clean NiO(100) slab, etch step SF6(g) → 2 F (each on 1 Ni) + SF4 (on 1 Ni), where the SF4 is held only through its F, with no bond from its S to the surface (SF6 breaking its S-F bond), 1.38 nm² supercell / r2SCAN+rVV10 (remark: not checked against measurements; no Hubbard U) / adsorption energy before reaction (negative if bound) -0.36 eV / reaction energy (from the separated reactants to the product) -1.03 eV